Sc2TiAlC in P4/mmm by r2SCAN+SOC => average DOS within approximately ±0.2 eV of the Fermi level 0.459 states/eV per atom
Pd₃Si in Pm3̄m by OFR2 => average DOS within approximately ±0.2 eV of the Fermi level 0.287 states/eV per atom, Fermi velocity averaged over the Fermi surface 2.351 10⁵ m/s
CuZnBi in Cmcm by LDA => average DOS within approximately ±0.2 eV of the Fermi level 0.284 states/eV per atom
Al₂NiSi in P6₃/mmc, keeping the Mg₂NiSi lattice by LDA => average DOS within approximately ±0.2 eV of the Fermi level 0.650 states/eV per atom
SrGdAu2Ga2 in P-3m1 by LDA+U => average DOS within approximately ±0.2 eV of the Fermi level 0.564 states/eV per atom, spin polarisation near the Fermi level -11.77 %, maximum atom-resolved spin moment 6.934 μ_B
Zr4AlAsN2 in P-6m2 by HISS => average DOS within approximately ±0.2 eV of the Fermi level 0.267 states/eV per atom
L21 TiCu₂Al, +0.8% (001) biaxial strain by r2SCAN => average DOS within approximately ±0.2 eV of the Fermi level 0.400 states/eV per atom, Fermi velocity averaged over the Fermi surface 5.279 10⁵ m/s, E_strained − E_unstrained 0.547 meV per atom, average in-plane stress (tensile positive) 1.030 GPa
NiAu7 in Fm-3m by LDA => average DOS within approximately ±0.2 eV of the Fermi level 0.384 states/eV per atom
Ga₃AsSb₂ in P3m1, P = 2 GPa by PBEsol => average DOS within approximately ±0.2 eV of the Fermi level 0.036 states/eV per atom
PtRh₃ in Pmm2, keeping the PtAu₃ lattice by PBEsol => average DOS within approximately ±0.2 eV of the Fermi level 2.340 states/eV per atom, Fermi velocity averaged over the Fermi surface 2.553 10⁵ m/s, unscreened plasma energy averaged over polarisation directions 6.368 eV, direction-averaged resistivity scaling figure of merit (ρ0λ) 4.349 10⁻¹⁶ Ω m²
SnCd4Se4Te in R3m by HSE06 => average DOS within approximately ±0.2 eV of the Fermi level 0.112 states/eV per atom
Ca₂Pd₂Cd in Immm by r2SCAN => average DOS within approximately ±0.2 eV of the Fermi level 0.390 states/eV per atom, unscreened plasma energy averaged over polarisation directions 5.192 eV, direction-averaged resistivity scaling figure of merit (ρ0λ) 14.02 10⁻¹⁶ Ω m²
TaCuSi2 in P4/nmm by HSE06 => average DOS within approximately ±0.2 eV of the Fermi level 0.149 states/eV per atom, Hill shear modulus 111.2 GPa, Hill-averaged Young's modulus 276.6 GPa, elastic stiffness constant C11 311.0 GPa, elastic stiffness constant C12 147.6 GPa, elastic stiffness constant C13 111.8 GPa
Pd₂Cd₅Cu in Cmmm, keeping the Pd₂Cd₅Au lattice by vdW-DF3-opt1 => average DOS within approximately ±0.2 eV of the Fermi level 0.335 states/eV per atom
PdAuIn₂ in Fm3̄m by r2SCAN => average DOS within approximately ±0.2 eV of the Fermi level 0.234 states/eV per atom, Fermi velocity averaged over the Fermi surface 11.88 10⁵ m/s
VSn2S2Se4 in P3m1 by HSE06 => average DOS within approximately ±0.2 eV of the Fermi level 0.272 states/eV per atom, spin polarisation near the Fermi level 48.13 %, maximum atom-resolved spin moment 1.856 μ_B
CoB in Pnma by LDA => average DOS within approximately ±0.2 eV of the Fermi level 0.188 states/eV per atom
YSc2InN in P4/mmm by LDA => average DOS within approximately ±0.2 eV of the Fermi level 0.435 states/eV per atom
Hf₂CO in I4₁/amd by TM => average DOS within approximately ±0.2 eV of the Fermi level 0.293 states/eV per atom
fluorite-type PtSn₂ in Fm3̄m by optB86b-vdW => average DOS within approximately ±0.2 eV of the Fermi level 0.356 states/eV per atom, Fermi velocity averaged over the Fermi surface 9.053 10⁵ m/s
TaNb₅ in Cmmm by mBEEF => average DOS within approximately ±0.2 eV of the Fermi level 1.415 states/eV per atom
Ga4P3As in R-3m, on the lattice of In4P3As by HSE06 => average DOS within approximately ±0.2 eV of the Fermi level 0.422 states/eV per atom
Ge2SSeTe2 in P3m1, on the lattice of Hf2SSeTe2 by r2SCAN+rVV10 => average DOS within approximately ±0.2 eV of the Fermi level 0.685 states/eV per atom
SrSnP in P4/nmm by HSE12s => average DOS within approximately ±0.2 eV of the Fermi level 0.233 states/eV per atom